DFT results

According to the study of adsorption in HSE06+D4 (starting from r2SCAN's structures), the (131) surface of Bi2TeO6 (Cmce) has an adsorption energy of H by HSE06+D4 of -1.74 eV. According to the study of adsorption in HSE06+D4 (starting from r2SCAN+rVV10's structures), InTiSeBr₅ (001) (No. 3) has an adsorption energy of H by HSE06+D4 of -0.41 eV. At the the study of adsorption in HSE06+D4 (starting from r2SCAN+rVV10's structures) level, InTiSBr₅ (001) (No. 2) shows an adsorption energy of H by HSE06+D4 of -0.11 eV. At the the study of adsorption in HSE06+D4 (starting from r2SCAN+rVV10's structures) level, In₂ZrBr₆ (101) (No. 87) shows an adsorption energy of H by HSE06+D4 of 1.65 eV. According to the study of adsorption in HSE06+D4 (starting from r2SCAN's structures), Mg₄Cu₃As₄ (001) (No. 111) has an adsorption energy of H by HSE06+D4 of -0.02 eV.